Calculated properties

| compound | symmetry | system | theory | result |
|---|---|---|---|---|
| MoCo₂B₄ | - | (001)-oriented film, about 12 Å thick, with Fe for the outermost Co | GGA-PBEsol | mean distance to the closest neighbouring atom 1.932 Å; thickness t measured between outermost atomic centres 10.71 Å; substituent–host nearest-neighbor distance in the film 2.014 Å |
| HfTaC₂ | P4/mmm | (110) facet, 4.5 Å film | GGA-PBEsol | mean distance to the closest neighbouring atom 2.194 Å; height difference between the highest and lowest nuclei in the film 2.308 Å; closest atom–atom distance 2.140 Å |